Simulation summary

At the GLLB-SC level, PbSi5C6 (space group P3m1) shows a computed E_g of 0.77 eV.